First-principles data

compound; space group; method; V/N [Å³/atom]
GeRbSe5Ta; P-1; r2SCAN+rVV10; 28
GeNiO6Tl2; C2/m; r2SCAN+U; 11
C8H8N6NiS2; P21/c; r2SCAN+rVV10; 11
C12H20N4O12P4; P-1; r2SCAN+rVV10; 9